DFT results

L12 Tl₃La, Cd replacing Tl, substituted fraction x = 1/24 by PBEsol -> energy of substitution 0.24 eV
sylvanite AgAuTe₄, S replacing Te (3-fold site), substituted fraction x = 1/16 by PBEsol -> energy of substitution 0.17 eV
Si₄Ge₃Sn (space group R3m, rhombohedral), Ga replacing Sn, substituted fraction x = 1/4 by PBE -> energy of substitution -0.20 eV
AgLiTcCl6 (space group R3), Zn substituting for Li, 1 in 4 by PBEsol -> energy of substitution 1.30 eV
AlInSb₂ (space group R3m, rhombohedral), S replacing Sb (next to 3 Al and 1 In), substituted fraction x = 1/14 by PBE+D3 (remark: doubtful: it includes the strain energy of another functional's geometry) -> energy of substitution -0.05 eV
MoW₃SSe₇ (space group P3m1, trigonal), Bi replacing W (site 3 of 3), substituted fraction x = 1/9 by PBE+D3(BJ) -> energy of substitution 4.76 eV
hexagonal WC (space group P6̄m2, hexagonal), F replacing C, substituted fraction x = 1/18 by r²SCAN -> energy of substitution 1.13 eV
layered Li2MnO3 (space group C2/m), P substituting for O (site 2 of 2), 1 in 18 by r²SCAN+rVV10 (remark: doubtful: it includes the strain energy of another functional's geometry) -> energy of substitution 7.05 eV
Ge₃As₄ (space group P31c, trigonal), C replacing As (site 2 of 4), substituted fraction x = 1/16 by PBE (remark: doubtful: it includes the strain energy of another functional's geometry) -> energy of substitution 2.15 eV
In₇Te₁₀ (space group R32, rhombohedral), Sb replacing Te (site 2 of 5), substituted fraction x = 1/20 by PET-OMat-S (machine-learned potential) -> energy of substitution 0.22 eV
MoNb₂N₃ (space group P6̄m2, hexagonal), Ta replacing Nb, substituted fraction x = 1/8 by r²SCAN (remark: doubtful: it includes the strain energy of another functional's geometry) -> energy of substitution 0.10 eV
GaInAsSb (space group Pmm2, orthorhombic), Al replacing Ga, substituted fraction x = 1/8 by WC (remark: doubtful: it includes the strain energy of another functional's geometry) -> energy of substitution -0.21 eV
LiMg2 (space group P-3m1), Pb substituting for Mg (next to 12 Mg), 1 in 16 by MACE-MPA-0 (machine-learned potential) -> energy of substitution -0.18 eV
Cr₂CdSe₄ (space group I4₁/amd, tetragonal), Pb replacing Cr, substituted fraction x = 1/8 by PET-OMat-S (machine-learned potential) -> energy of substitution 0.93 eV
Cu₂Sb (space group P4/nmm, tetragonal), Pd replacing Cu (12-fold site), substituted fraction x = 1/16 by PBE -> energy of substitution -0.77 eV
SnGe6Si (space group P3m1), Sb substituting for Sn, 1 in 4 by PET-OMAD-S (machine-learned potential) -> energy of substitution 0.29 eV